Simulation summary

Q: What does PBEsol+DMFT give for Ti2Ge (No. 139)?
A: The largest lasting moment of a d shell in the paramagnet is 0.096 μB, the largest instantaneous moment of a d shell is 1.647 μB and the mass enhancement of the quasiparticles is 1.180.

Task: estimate the PBEsol+DMFT result for CoLaSi (No. 129).
Answer: largest lasting moment of a d shell in the paramagnet 0.286 μB, largest instantaneous moment of a d shell 1.408 μB and mass enhancement of the quasiparticles 1.509

Q: What does PBEsol+DMFT give for Ga6HfTi (No. 123) (in the ScHfGa6 lattice)?
A: The largest lasting moment of a d shell in the paramagnet is 0.193 μB, the largest instantaneous moment of a d shell is 1.644 μB and the mass enhancement of the quasiparticles is 1.097.

Q: What does PBEsol+DMFT give for VHfS2Te2 (No. 187)?
A: The largest lasting moment of a d shell in the paramagnet is 0.754 μB, the largest instantaneous moment of a d shell is 1.987 μB and the mass enhancement of the quasiparticles is 1.673.